First-principles data

1. Ca3Al2Ge2 (calcium aluminum germanide) (space group Immm): r2SCAN E_form -0.61 eV per atom
2. InGa2Te3 (space group C2/m): r2SCAN+rVV10 E_form -0.41 eV per atom
3. A15 AuZr3 (space group Pm-3n): r2SCAN+rVV10 E_form -0.38 eV per atom
4. ScV2O4 (scandium vanadium oxide) (space group I4_1/amd): r2SCAN+U E_form -2.90 eV per atom
5. Mg4ZnSe5 (magnesium zinc selenide) (space group R3m): HSEsol E_form -1.29 eV per atom
6. Hg4SSe3 (space group P-43m): r2SCAN+rVV10 E_form -0.22 eV per atom
7. Na4ZnO3 (sodium zinc oxide) (space group Cc): r2SCAN+U E_form -1.51 eV per atom
8. B2MgO4 (space group Pbcn): r2SCAN E_form -2.69 eV per atom